Simulation summary

Compound	Symmetry	Case	Functional	Remark	Result
gaseous SbH2(OiPr)	-	name: dihydrido(isopropoxo)antimony	binary-encounter-Bethe (BEB) theory on Hartree-Fock orbitals with an ωB97M-V threshold	not checked against measurements	total cross section for ionization by electron impact at 12 eV 0.717 Å²; total cross section for ionization by electron impact at 15 eV 2.19 Å²
CF2C(O)CHC(CF3)O* → CF3C(O)CHC(CF)O* + F*, Al/Cu-terminated θ-CuAl2(101)	-	-	harmonic transition-state theory on optB88-vdW//rev-vdW-DF2	the same calculation in rev-vdW-DF2 missed its lab check on barriers; the saddle has no imaginary mode on a rigid slab	log₁₀ of the forward rate constant kf (s⁻¹) at 200 °C 10.0; log₁₀ of the forward rate constant kf (s⁻¹) at 300 °C 10.3; log₁₀ of the forward rate constant kf (s⁻¹) at 400 °C 10.5; log₁₀(k_−1/s⁻¹), reverse step, per site with θ = 1 for each reacting adsorbate, T = 300 °C -10.4
initially bare tetragonal SrTiO3(001), TiO2-ended, after adsorbing 5.0 HBr per nm²	-	removal of one surface atom as TiBr4(g), 1.21 nm² cell	r2SCAN+rVV10	not checked against measurements; a rebuilt layer, which a real surface needn't reach; an upper bound	lowest removal energy found among the sites, with any ligands supplied by the surface 5.70 eV
palladium silicide	#189	Na substitutional on Pd, most favorable crystallographically distinct site	r²SCAN	-	Bader charge on Na 0.79 e; local magnetic moment on Na 0 Bohr magnetons; Ω_rel 5.1 Å³; minimum Na-Pd distance 2.78 Å; minimum Na-Si distance 2.80 Å
bare (10-10) surface of AlN	-	ordered monolayer of the phosphonic acid C6H7O3P (R-PO(OH)2 → RPO3H* + H*, R = phenyl, H* on a surface anion), areal density 4.32 nm⁻², 2-molecule supercell	optB88-vdW on rev-vdW-DF2 geometries	not checked against measurements; protons moved, so the layer isn't quite the equation's product; the molecules pull a cation off the surface, and may etch it	energy change per molecule on reaction of the gas with the uncoated surface (negative if energy is released) -6.23 eV
gaseous Hf(OMe)3(OSiMe3)	-	name: trimethoxo(trimethylsiloxo)hafnium	ωB97M-V//ωB97X-D3(BJ)	the ion is at best metastable	Hf 5d AO contribution to the excess-electron MO (optimized anion) 46 %; Hf 6s AO contribution to the excess-electron MO (optimized anion) 34 %; O 2p AO contribution to the excess-electron MO (optimized anion) 5 %; residual weight of the relaxed anion's extra-electron orbital after projecting out the occupied free-atom shells 10 %; r.m.s. radius of the attached electron's orbital in the geometry-optimised anion 2.0 Å
Ge(100)-(2×1), with one SH and one H on each dimer, and every SH on the same side of the row	-	band of the Ge-S stretch of SH bonded to Ge (4 modes per cell), 1.3 nm² cell	PBEsol	not checked against measurements	infrared intensity per cell for polarization perpendicular to the surface 19 km/mol
α-cristobalite SiO2(101) with 4.9 single silanols per nm²	-	gain peak (mostly the O-H stretch of hydrogen-bonded OH bonded to Si) in the infrared difference spectrum (after less before, reacting groups only, field normal to the surface, 20 cm-1 line width) of the step O-H* + Ir(EtCp)(cod) → O-Ir(cod)* + EtCpH (cod = 1,5-cyclooctadiene), 1.6 nm² cell	r2SCAN+rVV10	not checked against measurements; the product may have lower forms	ΔIIR gained per cell (equal-height single line) 27 km/mol
amorphous InGaZnO4 surface carrying 6.9 × 10¹⁴ OH/cm²	-	band of the rock of CH3 bonded to Ga (the higher in wavenumber of 2 such; 2 modes per cell) at the reacting site before the step O-GaMe2* + H2O → O-GaMe(OH)* + CH4 (earlier: GaMe3 binds at O-H and loses Me as CH4), computational cell 1.2 nm² in area	PBEsol	not checked against measurements; one small patch, and a learned potential made the glass; noisy force constants	infrared intensity per cell for polarization perpendicular to the surface 24 km/mol
otherwise clean silicon (001) surface with (2×1) terraces separated by rebonded SB steps	-	reaction Br* + H* → HBr(g) (recombinative desorption) at the two atoms of the upper terrace's last dimer (Si-Br and Ge-H), slab model with a 4.73 nm² lateral cell	r2SCAN+rVV10	not checked against measurements; a structure isn't fully relaxed; other bonds change too; the steps were kept buckled, though a level form with spins is lower in some methods	reaction energy with products at infinite separation 2.46 eV; energy required to desorb the gaseous product 0.08 eV
zinc-blende CdTe	F-43m	Cl on Te's site next to a vacancy of Cd, in its lowest form at each charge	HSE06	not checked against measurements	(+/-) transition level above the valence band 0.33 eV; ∂(ε(+1/-1) − E_VBM)/∂P -79 meV/GPa; d(EC − ET)/dp, +1/-1 level 165 meV/GPa
the reaction Si2H6* → SiH3SiH2* + H* on Ni/Si-terminated NiSi(111) precovered with 2.6 PF3 per nm²	-	1.16 nm² cell	r2SCAN+rVV10//rev-vdW-DF2	the same calculation in rev-vdW-DF2 missed its lab check on clean surfaces' barriers; the layer rearranges into a higher form than its reference, and a lower one may exist; any barrier to entering the layer is left out	ETS relative to the gas-phase reactant -0.22 eV
nickel disilicide	#225	aluminum atoms randomly occupying silicon lattice sites, 5.8 defects per 100 lattice sites, i.e. 9% of the Si sublattice, static lattice, directionally averaged	PBEsol + Kubo-Greenwood	the extrapolation to zero broadening is over 20% unsure	ρ0 8.4 micro-ohm cm; ratio of residual resistivity ρ0 to defect content 1.4 μΩ cm per % of sites
wurtzite GaN	P63mc	Li on Ga's site next to a vacancy of N, charge 0, spin 1/2, about Cs symmetry, nucleus: Ga with 4 N at 1.94 to 1.97 Å, 3.08 Å from the atom with the most spin, mean of 2 alike	DD-PBE0 on HSE06 geometries	this charge is never the stable one; rough, as it's sensitive to the k-mesh; the isotropic part lacks core polarization	⁶⁹Ga isotropic hyperfine coupling 29.1 MHz; b(⁶⁹Ga) (axial hf term, A∥ = a + 2b) 1.57 MHz
the reaction CCHCHO* → CCHCO* + H* on Pt(111)	-	-	optB88-vdW//rev-vdW-DF2	the same calculation in rev-vdW-DF2 missed its lab check	Ea from the adsorbed reactant 0.64 eV
baddeleyite (zirconium oxide)	-	Ti substitutional on Zr, charge -1, spin 1/2, about C1 symmetry, nucleus: Ti with 7 O at 2.03 to 2.34 Å, part of the defect and with the most spin	r2SCAN on HSE06 geometries	transition-metal guests' couplings missed their lab check; the orbital term is left out, and may be large; in a test radical the isotropic part was over 25% off the all-electron value	dipolar hyperfine constant T for ⁴⁷Ti (A∥ = a_iso + 2T) 15.5 MHz
CuAu-type In0.5Ga0.5As	-	pair made of H in an interstitial position and a Zn substitutional on Ga, ordered alloy, lowest-energy configuration for each charge state	r²SCAN	not checked against measurements	relaxation volume in charge state 0 10.7 Å³; formation energy sensitivity to equibiaxial tensile strain in the (001) plane for the defect with charge 0, ∂E_form/∂ε -63 meV/%; min ∂E_form/∂ε for uniaxial stress along tetragonal [100], tension positive, minimum taken over orientations, charge state q = 0 -47 meV/%; formation energy change per unit tensile strain under uniaxial stress along [100] (tetragonal axes), highest value over orientations, q = 0 -15 meV/%
rutile stannic oxide	#136	pair made of a Zn substitutional on Sn and a Ta substitutional on Sn, ground-state configuration in each charge state	DD-r2SCAN	not checked against measurements	charge-state -1 relaxation volume, Fermi level pinned to the valence band edge -0.1 Å³; relaxation volume ΔV_rel of the -1 charge state, Fermi energy at the conduction band edge -8.7 Å³; gradient of formation energy against tensile biaxial strain, (001) plane, charge -1, p-type limit (EF at VBM) -25 meV/%; formation energy strain slope, uniaxial tension ∥ [100], q = -1, EF − E_VBM = 0 -5 meV/%
HBr/Si(111):OH, with each top-layer Si bonded to a single OH	-	0.87 intact molecules per nm²	HSE06-D3//r2SCAN+rVV10	not checked against measurements; an idealized termination; at best metastable, as a reacted form is lower in r2SCAN+rVV10	Ead (negative values indicate attraction to the surface) -0.24 eV
reaction Ru(CH2CHCHCH2)(PhEt)* → Ru(PhEt)* + CH2CHCHCH2* on Ru(0001) precovered with 1.3 PhEt per nm²	-	1.59 nm² cell, PhEt: ethylbenzene	RPBE//rev-vdW-DF2	the barrier may be far too high, as the path may not begin at the reactant's lowest pose; DFT didn't follow the whole path	ETS relative to the gas-phase reactant 1.71 eV; coverage-induced shift of the transition-state energy from its clean-surface value, both relative to the gas phase 1.25 eV
hydroxylated monoclinic HfO2(-111), with 2.3 terminal OH, 2.3 bridging OH and 2.3 H2O per nm²	-	C atom (bonded to 2 O and C) of intact adsorbed acetic acid, coverage 0.76 per nm²	PBEsol ΔSCF on r2SCAN+rVV10 geometries	its lab check passed, but had no case like this; at best metastable, as a reacted form is lower; less sure, as electrons probably drifted into a level that the hole pulls down	binding energy Eb of the carbon 1s level with respect to the vacuum level of the surface without adsorbates (calibrated to one measured line) 293.96 eV
gas-phase protolysis SiH(N(CH3)2)3 + CH3OH → Si(N(CH3)2)3(OCH3) + H2	-	-	transition-state theory with Eckart tunneling on ωB97M-V//ωB97X-D3(BJ)	this method missed its lab check on rates	base-10 logarithm of the limiting high-pressure rate constant k∞ in cm³ molecule⁻¹ s⁻¹ at 100 °C -32.7; base-10 logarithm of the limiting high-pressure rate constant k∞ in cm³ molecule⁻¹ s⁻¹ at 200 °C -29.0; base-10 logarithm of the limiting high-pressure rate constant k∞ in cm³ molecule⁻¹ s⁻¹ at 300 °C -26.5; base-10 logarithm of the limiting high-pressure rate constant k∞ in cm³ molecule⁻¹ s⁻¹ at 400 °C -24.7
alpha-Al2O3	R-3c	La on Al's site next to Zr on Al's site, charge -1, spin 1, about C1 symmetry, nucleus: Al with 6 O at 1.73 to 2.03 Å, 3.32 Å from the atom with the most spin	HSE06	the isotropic part lacks core polarization	smallest-magnitude principal component of A(²⁷Al) 13.4 MHz; ²⁷Al principal hyperfine constant Aii (middle in magnitude) 13.6 MHz; principal ²⁷Al hyperfine coupling of largest magnitude 15.8 MHz
a-GaZnO (Ga:Zn = 1:2)	-	Zn atom (neighbours O at 1.95, 1.95 and 2.05 Å; H at 1.75 Å; nearest metal Zn at 2.86 Å; 1.75 Å from the defect) at interstitial H (charge -1; as H on metal; nearest metals Zn at 1.7 Å, Zn at 1.8 Å, Zn at 1.9 Å, Zn at 2.6 Å and Zn at 3.3 Å)	HSE06 ΔSCF on r2SCAN geometries	not checked against measurements; a learned potential made the glass; usually not the lowest form at this charge; without the cell's charged background, about 0.2 eV higher per unit of positive charge	Zn 2p binding energy relative to the average for zinc in the defect-free film 0.40 eV
zinc-blende ZnS	-	H in an interstitial position, spin-polarized, total moment 1 μB at charge state 0 and 0 μB at charge state -1	DD-r2SCAN + one-dimensional multiphonon theory with HSE06 coupling	one charge is never the lowest (negative U); such values missed their lab check badly, and real capture can be far faster	direct non-radiative multiphonon capture cross-section for electrons at 300 K, defect initially in charge state 0 3e-20 cm²
ZnO, layered hexagonal, buckling suppressed by constraint, Co dopant on 16.7% of cation sites	-	zero pressure, one Zn40Co8O48 SQS	r²SCAN	not checked against measurements; a structure has almost no gap, so the k-mesh may be too coarse	energy referenced to the wurtzite polymorph 122.6 meV per formula unit
gaseous GaMe2(hfac)	-	name: (hexafluoroacetylacetonato)dimethylgallium	binary-encounter-Bethe (BEB) theory on G0W0 levels//ωB97X-D3(BJ)	not checked against measurements	Maxwellian electron-impact ionization rate coefficient at Te = 2 eV 2.9e-16 m³/s; Maxwellian electron-impact ionization rate coefficient at Te = 3 eV 2.8e-15 m³/s; Maxwellian electron-impact ionization rate coefficient at Te = 5 eV 2.2e-14 m³/s; Maxwellian electron-impact ionization rate coefficient at Te = 10 eV 1.4e-13 m³/s
bare β-Ga2O3(010)	-	surface Ga atom (bonded to 3 O, and to Cl of the adsorbate; 0.1 Å below the adsorbate-free surface's top heavy atom; one of 4 alike) beside reacted SiCl4 (split into Cl2Si (on O) and 2 × Cl (on Ga)), coverage 0.73 per nm²	r2SCAN on r2SCAN+rVV10 geometries	the surface is metastable, as it has a lower form; other products may be lower	atoms-in-molecules (AIM) charge on Ga in the ground state 1.83 e; Ga Bader charge (core-hole state, incl. hole charge) 2.19 e; range of initial-state Ga 2p3/2 core-level shifts among like atoms (max − min) 0.84 eV
antipolar o-Hf0.5Zr0.5O2 (Pbca) with 3.12% Ba cation substitution compensated by 1.56% vacancies on the O sublattice	-	on a (001) polar-phase template at +1% epitaxial strain, in its own energetically favored orientation, one Zr16Hf15BaO63 quasirandom configuration	HSE06 on r2SCAN+rVV10 geometries	not checked against measurements	energy referenced to the polar Pca21 film -14.2 meV per formula unit
aqueous conversion of [Hf(C4H2O4)(OH)2(H2O)5] (dodecahedral, singlet, ligand bound by 1 carboxyl O) to [Hf(C4H2O4)(OH)2(H2O)2] (octahedral, singlet, ligand bound by 2 carboxyl O)	-	balanced by liquid water; ligand, in any protonation state: maleate	LC-ωPBE-D3(BJ)/SMD//B3LYP-D4 with no outer waters	not checked against measurements	standard Gibbs free energy change at 25 °C -51.5 kJ/mol
interstitial O in amorphous In-Ga-Zn-O with an In:Ga:Zn atomic ratio of 1:2:1	-	-	HSE06 (relaxed in HSE06)	a learned potential made the glass; not checked against measurements; it may sooner change its charge at most sites; a lower hop is often missed	standard deviation over sites of the lowest single-hop barrier (charge 0, the O-O bond passes to another pair of O) 0.26 eV
the aqueous cleavage of the Si-N bond of Si(NH2)3-NH2 (a cluster model of silicon nitride) by F⁻	-	2 further explicit waters, etchant at 1 mol/L, associative path	PBE0-D3(BJ)/SMD//B3LYP-D4	this method missed its lab check; ωB97M-V's Si-N barriers are far below those from measured etch rates	maximum Gibbs energy rise from the reactants or any minimum to a later transition state at 25 °C 69.9 kJ/mol; log10 k (Eyring, per bond, k in s⁻¹, 25 °C, 1 M etchant) 0.5